DFT results

At the rev-vdW-DF2 level, the reaction Ti(CH3CH(CH3)O)4(g) + 9/2 [AlH(CH3)2]2(g) → Al3Ti(s) + 6 AlH2(CH3)(g) + 4 CH3C(CH3)O(g) + 4 CH3CHCH2(g) + 13/2 H2(g) (remark: this method missed its lab check, putting depositions too far uphill) shows a reaction energy (electronic) of 17.29 eV, a ΔG at 200 °C with each gas at 1 bar of 5.26 eV, a ΔG at 300 °C with each gas at 1 bar of 3.18 eV and a ΔG at 400 °C with each gas at 1 bar of 1.11 eV.
According to r2SCAN+rVV10//rev-vdW-DF2, WCl₆ (g) + 3 SiH₄ (g) = W (s) + 3 SiCl₂ (g) + 6 H₂ (g) (remark: this method missed its lab check, putting depositions too far uphill) has a reaction energy (electronic) of 1.41 eV, a ΔG at 200 °C with each gas at 1 bar of -2.20 eV, a ΔG at 300 °C with each gas at 1 bar of -2.88 eV and a ΔG at 400 °C with each gas at 1 bar of -3.57 eV.
According to r2SCAN+rVV10//rev-vdW-DF2, the reaction Cu(hfac)(cod)(g) + 1/2 [AlCl3]2(g) + 10 H2(g) → CuAl(s) + cod(g) + CH3CCH(g) + C2H4(g) + 3 HCl(g) + 2 H2O(g) + 6 HF(g) (cod: 1,5-cyclooctadiene, hfac: hexafluoroacetylacetonate) (remark: this method missed its lab check, putting depositions too far uphill) has a reaction energy (electronic) of 0.77 eV, a ΔG at 200 °C with each gas at 1 bar of -1.11 eV, a ΔG at 300 °C with each gas at 1 bar of -1.73 eV and a ΔG at 400 °C with each gas at 1 bar of -2.31 eV.
At the RPBE//rev-vdW-DF2 level, the reaction CoCp(CO)2(g) + 2 SiH2Cl2(g) → CoSi2(s) + 5/2 C2H2(g) + 2 CO(g) + 4 HCl(g) (remark: this method missed its lab check, putting depositions too far uphill) shows a reaction energy (electronic) of 7.92 eV, a ΔG at 200 °C with each gas at 1 bar of 3.80 eV, a ΔG at 300 °C with each gas at 1 bar of 3.03 eV and a ΔG at 400 °C with each gas at 1 bar of 2.25 eV.
At the RPBE//rev-vdW-DF2 level, the conversion of TiI₄(g) + 2 SiHCl₃(g) + 4 H₂(g) into TiSi₂(s) + 6 HCl(g) + 4 HI(g) (remark: this method missed its lab check, putting depositions too far uphill) shows a reaction energy (electronic) of 7.08 eV, a ΔG at 200 °C with each gas at 1 bar of 4.94 eV, a ΔG at 300 °C with each gas at 1 bar of 4.53 eV and a ΔG at 400 °C with each gas at 1 bar of 4.11 eV.
According to rev-vdW-DF2, the reaction Cu(P(CH3)3)Cp(g) + 1/2 N2H4(g) → Cu(s) + CpH(g) + P(CH3)3(g) + 1/2 NHNH(g) (remark: this method missed its lab check, putting depositions too far uphill) has a reaction energy (electronic) of 0.32 eV, a ΔG at 200 °C with each gas at 1 bar of -0.43 eV, a ΔG at 300 °C with each gas at 1 bar of -0.56 eV and a ΔG at 400 °C with each gas at 1 bar of -0.69 eV.
At the r2SCAN+rVV10//rev-vdW-DF2 level, the reaction Ni(tmeda)Cl2(g) + 2/3 NH3(g) → Ni(s) + tmeda(g) + 1/3 N2(g) + 2 HCl(g) (tmeda: tetramethylethylenediamine) (remark: this method missed its lab check, putting depositions too far uphill) shows a reaction energy (electronic) of 2.07 eV, a ΔG at 200 °C with each gas at 1 bar of 0.51 eV, a ΔG at 300 °C with each gas at 1 bar of 0.25 eV and a ΔG at 400 °C with each gas at 1 bar of -0.01 eV.
At the rev-vdW-DF2 level, the gas–solid reaction MoO₂Cl₂(g) + Si₂Cl₆(g) + 6 H₂(g) -> MoSi₂(s) + 8 HCl(g) + 2 H₂O(g) (remark: this method missed its lab check, putting depositions too far uphill) shows a reaction energy (electronic) of 3.44 eV, a ΔG at 200 °C with each gas at 1 bar of 2.25 eV, a ΔG at 300 °C with each gas at 1 bar of 1.93 eV and a ΔG at 400 °C with each gas at 1 bar of 1.62 eV.